| crystal | space group | functional | result |
|---|---|---|---|
| Y6Al2SiS14 | P3 | DFT (r2SCAN) | mean Bader charge on yttrium atoms 2.06 e; mean Bader charge on aluminum atoms 2.36 e; mean Bader charge on silicon atoms 2.72 e; mean Bader charge on sulfur atoms -1.41 e |
| monoclinic C<sub>6</sub>H<sub>8</sub>CuIN<sub>2</sub> | P2<sub>1</sub>/c | r2SCAN+rVV10 | mean Bader charge on nitrogen atoms -1.22 e; mean Bader charge on hydrogen atoms 0.15 e; mean Bader charge on copper atoms 0.52 e; mean Bader charge on carbon atoms 0.21 e; mean Bader charge on iodine atoms -0.54 e |
| rhombohedral CrF<sub>6</sub>K | R-3 | r2SCAN+U | mean Bader charge on potassium atoms 0.93 e; mean Bader charge on chromium atoms 2.49 e; mean Bader charge on fluorine atoms -0.57 e |
| MgMnP | Pnma | DFT (r2SCAN) | mean Bader charge on magnesium atoms 1.63 e; mean Bader charge on manganese atoms 0.38 e; mean Bader charge on phosphorus atoms -2.01 e |
| monoclinic Cs<sub>2</sub>Li<sub>2</sub>PaS<sub>4</sub> | C2/m | r2SCAN+rVV10 | mean Bader charge on cesium atoms 0.79 e; mean Bader charge on lithium atoms 0.87 e; mean Bader charge on protactinium atoms 2.23 e; mean Bader charge on sulfur atoms -1.39 e |
| monoclinic O<sub>9</sub>P<sub>3</sub>Pd | Cc | DFT (r2SCAN) | mean Bader charge on palladium atoms 1.54 e; mean Bader charge on phosphorus atoms 3.89 e; mean Bader charge on oxygen atoms -1.47 e |
| cubic BaH<sub>6</sub>RbRh | F-43m | DFT (r2SCAN) | mean Bader charge on rubidium atoms 0.78 e; mean Bader charge on barium atoms 1.54 e; mean Bader charge on rhodium atoms 0.14 e; mean Bader charge on hydrogen atoms -0.41 e |
| orthorhombic CoLaMg<sub>4</sub> | Pmma | DFT (r2SCAN) | mean Bader charge on lanthanum atoms 0.87 e; mean Bader charge on magnesium atoms 0.83 e; mean Bader charge on cobalt atoms -3.86 e |
| PbOsBr6 | C2/c | r2SCAN+rVV10 | mean Bader charge on lead atoms 1.23 e; mean Bader charge on osmium atoms 1.11 e; mean Bader charge on bromine atoms -0.39 e |
| orthorhombic As<sub>5</sub>Sc<sub>4</sub>Y | Immm | DFT (r2SCAN) | mean Bader charge on yttrium atoms 1.79 e; mean Bader charge on scandium atoms 1.69 e; mean Bader charge on arsenic atoms -1.71 e |
| hexagonal Al<sub>2</sub>FeNb<sub>6</sub> | P-62m | DFT (r2SCAN) | mean Bader charge on niobium atoms 0.39 e; mean Bader charge on iron atoms -1.39 e; mean Bader charge on aluminum atoms -0.47 e |
| triclinic AsCuO<sub>5</sub>Ru | P-1 | DFT (r2SCAN) | mean Bader charge on copper atoms 1.13 e; mean Bader charge on ruthenium atoms 1.69 e; mean Bader charge on arsenic atoms 2.78 e; mean Bader charge on oxygen atoms -1.12 e |
| hexagonal LaNiSi | P6<sub>3</sub>/mmc | DFT (r2SCAN) | mean Bader charge on lanthanum atoms 1.49 e; mean Bader charge on nickel atoms -0.79 e; mean Bader charge on silicon atoms -0.71 e |
| rhombohedral EuInNi<sub>5</sub> | R-3m | DFT (r2SCAN) | mean Bader charge on europium atoms 1.29 e; mean Bader charge on nickel atoms -0.31 e; mean Bader charge on indium atoms 0.25 e |
| Ti2NbIn2 | C2/m | DFT (r2SCAN) | mean Bader charge on titanium atoms 0.82 e; mean Bader charge on niobium atoms -0.21 e; mean Bader charge on indium atoms -0.71 e |
| hexagonal BaBiPd | P6<sub>3</sub>/mmc | r2SCAN+rVV10 | mean Bader charge on barium atoms 1.31 e; mean Bader charge on palladium atoms -0.72 e; mean Bader charge on bismuth atoms -0.59 e |
| orthorhombic Cs<sub>2</sub>NaSb<sub>2</sub>Sc | Ibam | r2SCAN+rVV10 | mean Bader charge on cesium atoms 0.69 e; mean Bader charge on sodium atoms 0.79 e; mean Bader charge on scandium atoms 1.56 e; mean Bader charge on antimony atoms -1.87 e |
| triclinic Al<sub>2</sub>Ca<sub>2</sub>MgO<sub>12</sub>Si<sub>3</sub> | P-1 | DFT (r2SCAN) | mean Bader charge on calcium atoms 1.63 e; mean Bader charge on magnesium atoms 1.77 e; mean Bader charge on aluminum atoms 2.58 e; mean Bader charge on silicon atoms 3.32 e; mean Bader charge on oxygen atoms -1.68 e |
| rhombohedral BaK<sub>4</sub>O<sub>18</sub>V<sub>6</sub> | R3c | DFT (r2SCAN) | mean Bader charge on potassium atoms 0.89 e; mean Bader charge on barium atoms 1.68 e; mean Bader charge on vanadium atoms 2.25 e; mean Bader charge on oxygen atoms -1.04 e |
| trigonal MoSe<sub>4</sub>Te<sub>2</sub>W<sub>2</sub> | P3m1 | r2SCAN+rVV10 | mean Bader charge on tungsten atoms 0.94 e; mean Bader charge on molybdenum atoms 1.08 e; mean Bader charge on tellurium atoms -0.33 e; mean Bader charge on selenium atoms -0.58 e |
| tetragonal CoCrIr<sub>6</sub> | P4/mmm | DFT (r2SCAN) | mean Bader charge on chromium atoms 1.15 e; mean Bader charge on cobalt atoms 0.62 e; mean Bader charge on iridium atoms -0.30 e |
| D022 niobium trialuminide | - | DFT (r2SCAN) | mean Bader charge on niobium atoms -0.59 e; mean Bader charge on aluminum atoms 0.20 e |
| tetragonal Br<sub>5</sub>ClCs<sub>2</sub>Nb | I4mm | r2SCAN+rVV10 | mean Bader charge on cesium atoms 0.86 e; mean Bader charge on niobium atoms 2.02 e; mean Bader charge on bromine atoms -0.62 e; mean Bader charge on chlorine atoms -0.62 e |
| rhombohedral AmF<sub>6</sub>Fr<sub>2</sub>Rb | R-3m | DFT (r2SCAN) | mean Bader charge on francium atoms 0.93 e; mean Bader charge on rubidium atoms 0.90 e; mean Bader charge on americium atoms 2.24 e; mean Bader charge on fluorine atoms -0.83 e |
| monoclinic O<sub>19</sub>Rb<sub>2</sub>Si<sub>8</sub>Zn<sub>2</sub> | C2 | DFT (r2SCAN) | mean Bader charge on rubidium atoms 0.89 e; mean Bader charge on zinc atoms 1.36 e; mean Bader charge on silicon atoms 3.35 e; mean Bader charge on oxygen atoms -1.65 e |
| PaOI | R-3m | r2SCAN+rVV10 | mean Bader charge on protactinium atoms 2.00 e; mean Bader charge on oxygen atoms -1.40 e; mean Bader charge on iodine atoms -0.60 e |
| ZrTi2Ir2In3 | Amm2 | DFT (r2SCAN) | mean Bader charge on zirconium atoms 1.54 e; mean Bader charge on titanium atoms 1.43 e; mean Bader charge on iridium atoms -1.83 e; mean Bader charge on indium atoms -0.25 e |
| YRh2Ga | P4/mmm | DFT (r2SCAN) | mean Bader charge on yttrium atoms 1.62 e; mean Bader charge on rhodium atoms -0.89 e; mean Bader charge on gallium atoms 0.16 e |
| hexagonal AlIrNb | P-62m | DFT (r2SCAN) | mean Bader charge on niobium atoms 1.11 e; mean Bader charge on iridium atoms -2.78 e; mean Bader charge on aluminum atoms 1.67 e |
| orthorhombic AlGaPt<sub>4</sub>Sc<sub>2</sub> | Amm2 | DFT (r2SCAN) | mean Bader charge on scandium atoms 1.71 e; mean Bader charge on platinum atoms -1.47 e; mean Bader charge on gallium atoms 0.50 e; mean Bader charge on aluminum atoms 1.96 e |
| trigonal AgO<sub>8</sub>Rb<sub>3</sub>Se<sub>2</sub> | P-3m1 | DFT (r2SCAN) | mean Bader charge on rubidium atoms 0.89 e; mean Bader charge on silver atoms 0.81 e; mean Bader charge on selenium atoms 2.91 e; mean Bader charge on oxygen atoms -1.16 e |
| orthorhombic AgAu<sub>4</sub>Cu<sub>2</sub> | Pbam | DFT (r2SCAN) | mean Bader charge on copper atoms 0.35 e; mean Bader charge on silver atoms 0.20 e; mean Bader charge on gold atoms -0.22 e |